| crystal | symmetry | theory | worst-axis resistivity scaling figure of merit ρ0 × λ [×10⁻¹⁶ Ω m²] |
|---|---|---|---|
| Nb4AuC2 | Cmcm, orthorhombic | r²SCAN | 42.2 |
| LaIrPtGe2 | P4/nmm, tetragonal | r²SCAN | 84.1 |
| Sc6BiP4 | Cmcm | r²SCAN | 108 |
| Sc8CuGa2 | C2/m, monoclinic | r²SCAN | 75.7 |
| TaVGaC | P-3m1, trigonal | r²SCAN | 32.3 |
| La3Rh4Zn7 | C2/m, monoclinic | r²SCAN | 41.0 |
| BaMg6 | Pnma, orthorhombic | r²SCAN | 41.3 |
| titanium diarsenide | I4/mcm, tetragonal | r²SCAN | 49.5 |
| CaRhCu | Imma | r²SCAN | 17.9 |
| VCr2 | Cmcm, orthorhombic | r²SCAN | 22.2 |
| BaAg10Zn2 | Fmmm | r²SCAN | 17.6 |
| Sr3Pt2In3 | C2/m | r²SCAN | 30.5 |
| BaAgBi3 | Pmn21, orthorhombic | r2SCAN+rVV10 | 35.8 |
| Ru2TaSn | I4/mmm, tetragonal | r²SCAN | 53.7 |
| Pd3AgAu4 | C2/m, monoclinic | r²SCAN | 19.5 |
| BaCa2Mg | P4/mmm, tetragonal | r²SCAN | 83.1 |
| Y2Cu4AuGa3 | P-4m2, tetragonal | r²SCAN | 24.6 |
| Ti2MoFe5B2 | P4/mbm, tetragonal | r²SCAN | 130 |
| BaPdInSn2 | I4mm, tetragonal | r²SCAN | 24.4 |
| Y2Fe2RhIr2B4 | Fmmm, orthorhombic | r²SCAN | 34.0 |
| YZrPb | P4/nmm | r²SCAN | 83.2 |
| YNiRuGa2 | I-4m2, tetragonal | r²SCAN | 16.2 |
| Sr3Zn8In3 | Immm, orthorhombic | r²SCAN | 24.7 |
| Sc8N5 | R-3m, rhombohedral | r²SCAN | 151 |